First-principles data

Formula, Symmetry, measured, Theory, μ_spin(Ni) [μB], μ_spin(Fe) [μB]
inverse spinel NiFe2O4, Imma, "NiFe2O4 (Fd-3m): ordered moment = 4.73 μB (for Fe, octahedral site, neutron diffraction); NiFe2O4 (inverse spinel, Fd-3m): ordered moment = 2.22 μB (for Ni, octahedral B site, neutron diffraction)", AM05, 1.30, 3.40